r2SCAN predicts that Li2FeO3 in C2/m has a slowest magnon speed of 6.1 km/s. r2SCAN gives rhombohedral AgRuO3 in R-3 a slowest magnon speed of 11 km/s. r2SCAN gives triclinic Na2FeO3 in P-1 a slowest magnon speed of 3.0 km/s. r2SCAN gives Sr2YFe2AlO7 in Ima2 a slowest magnon speed of 5.6 km/s. r2SCAN+U predicts that EuWF6 in C2/m has a slowest magnon speed of 0.48 km/s.